Within DFT-LDA, the point defect N_O (6-fold site) in A-lanthanum oxide (biaxial ε∥ = +1% on (0001), doping level 1/18) is found to have a largest spin moment on one atom of 0.872 μB.
The (001) face of cuprostibite (dicopper antimonide) (18.4 Å thin film) was studied in PBE+D3(BJ) (remark: doubtful), where its density of states within about 0.2 eV of the Fermi level equals 0.384 states/eV per atom.
Within DFT (PBEsol), the (11-20) face of LaNi2Si (R-3m) (8.0 Å thin film) is found to have a work function of 3.79 eV.
Within RPBE, lithium metagermanate (Cmc21) (remark: doubtful: it includes the strain energy of another functional's geometry) is found to have a formation energy of -1.80 eV/atom.